DFT-LDA gives Ba3Si2GeO9 (R-3m, #166) an effective mass of electrons of 0.39 m0.

DFT (PBEsol) predicts that LaLu3W6O24 (P1, #1) has an effective mass of electrons of 2.93 m0.

r2SCAN+D3(BJ)-ATM predicts that Ba3In2O4S2 (I4/mmm, #139) has an effective mass of electrons of 0.24 m0.

TASK predicts that FeSeS (P213, #198) has an effective mass of electrons of 0.49 m0.

MGGAC gives Al5As4Bi (I-4, #82) (remark: doubtful) an effective mass of electrons of 0.33 m0.

r2SCAN meta-GGA gives CaInClBr2 (Cmcm, #63) an effective mass of electrons of 2.13 m0.

MS2 gives a sheet of ZrS2 (zirconium disulfide) (R-3m, #166) (3-layer stack) an effective mass of electrons of 0.52 m0.

vdW-DF-cx predicts that Mg4ZnCdO6 (C2, #5) has an effective mass of electrons of 0.28 m0.

HSE12 predicts that AlB2P2As (I-4m2, #119) has an effective mass of electrons of 0.38 m0.

DFT (PBEsol) predicts that SrInAlTe4 (P4/nbm, #125) has an effective mass of electrons of 0.20 m0.

optPBE-vdW gives RbMgCrBr6 (P312) an effective mass of electrons of 6.32 m0.

mTASK predicts that CdSnO3 (cadmium metastannate) (R3c, #161) has an effective mass of electrons of 0.21 m0.

TASK predicts that SrCaGe (F-43m, #216) has an effective mass of electrons of 0.51 m0.

HSE06 hybrid DFT predicts that a sheet of YGaI4 (C2/m) (1 layer) (remark: doubtful) has an effective mass of electrons of 0.65 m0.

HISS predicts that Sn2GeSe3 (P3m1) has an effective mass of electrons of 0.30 m0.

HISS gives SrYCuS3 (P21/m, #11) an effective mass of electrons of 0.48 m0.

r2SCAN meta-GGA predicts that K4AuBr2Cl (P2/m) has an effective mass of electrons of 0.67 m0.

DFT (PBEsol) predicts that K2Fe2AlGaH12 (C2, #5) has an effective mass of electrons of 1.31 m0.

vdW-DF3-opt2 gives W3Mo2S7Se3 (Cm, #8) an effective mass of electrons of 0.62 m0.

SOGGA predicts that SrNiO3 (strontium nickelate) (P63mc, #186) has an effective mass of electrons of 1.63 m0.

rVV10 gives a sheet of HfSnS4 (C2/c, #15) (2-layer stack) an effective mass of electrons of 0.51 m0.

r2SCAN meta-GGA predicts that Pb4SnS2Se3 (Cm, #8) (remark: doubtful) has an effective mass of electrons of 0.14 m0.

DFT-LDA gives a sheet of Ca2CdI6 (P-31m) (4 layers) (remark: doubtful) an effective mass of electrons of 0.54 m0.

DFT-LDA predicts that Al6AsP5 (Cm) (remark: doubtful) has an effective mass of electrons of 0.31 m0.

HLE17 gives CaNb2O6 (calcium metaniobate) (C2/m, #12) an effective mass of electrons of 1.34 m0.

r2SCAN+D4 gives Bi4SeS3Cl4 (Pm, #6) an effective mass of electrons of 0.59 m0.

PBEsol+D3(BJ) predicts that SrCF (C2/m, #12) has an effective mass of electrons of 0.88 m0.

DFT (PBEsol) gives Li2AcBS4 (I-42m, #121) an effective mass of electrons of 0.45 m0.

HISS gives LaLu2AlO6 (Pmn21, #31) an effective mass of electrons of 0.45 m0.

HSE06 hybrid DFT gives Be4SbAsN6 (Cm) an effective mass of electrons of 0.43 m0.

rVV10 gives PbCdBr2I2 (C2/m, #12) an effective mass of electrons of 0.33 m0.

r2SCAN meta-GGA predicts that BaTl2Mo2O8 (R-3m) has an effective mass of electrons of 1.61 m0.